Computed values

PET-MAD-S 1.6 (machine-learned potential) predicts that a neutral F vacancy (site 1 of 2) in Nb2F5 in Im-3m (42-atom cell, Nb-rich) has an E_f of 1.18 eV.
DFT (r2SCAN) predicts that v_Fe× (7-fold site) in Fe7Ga2Sc3 in #12 (36-atom supercell, elemental reference states) has an E_f of 2.07 eV.
SevenNet-l3i5 (machine-learned potential) predicts that H_i× in C3Si2W in #156 (24-atom supercell, elemental reference states) has an E_f of 0.58 eV.
DFT (PBEsol) gives Ag_Sc× in AgCs2F6Sc in #225 (40-atom supercell, elemental reference states) an E_f of 10.76 eV.
DFT (PBEsol) predicts that v_Cu× in Al2Cu3Y in #191 (36-atom supercell, elemental reference states) has an E_f of 1.52 eV.
rev-vdW-DF2 gives O_i× in Al3In3P4Sb2 in #1 (24-atom supercell, elemental reference states) (remark: doubtful: it includes the strain energy of another functional's geometry) an E_f of -1.96 eV.
hybrid DFT (HSE06) predicts that a neutral Al-on-Ga antisite (site 3 of 3) in Sc2Ga8Al in P4/mmm (44-atom cell, from the pure elements) (remark: doubtful: it includes the strain energy of another functional's geometry) has an E_f of 0.09 eV.
DFT (PBEsol) predicts that a neutral Te-on-Sn antisite in Pb2Sn2Se3Te in Pmmm (32-atom cell, from the pure elements) (remark: doubtful) has an E_f of 1.26 eV.